DFT results

Crystal  Case  Functional  Remark  Indium-115 quadrupolar coupling C_Q [MHz]
amorphous InGaZnO4 (cooled at 270 K/ps)  In atom (bonded to 5 O; 2.48 Å from the defect) at an O vacancy holding one H (charge +1; as H on metal; the missing O was bonded to 1 In and 2 Ga; nearest metals Ga at 1.8 Å, Ga at 2.0 Å, In at 2.5 Å, In at 3.2 Å and Zn at 3.2 Å)  HSE06 on r2SCAN geometries  such values missed their lab check, which had only other elements; a learned potential made the glass; includes a lasting rearrangement of the glass  -340